First-principles data

- GdBiO4 in P21/c, (001) surface, 7.7 Å film: r²SCAN ionization potential 6.2 eV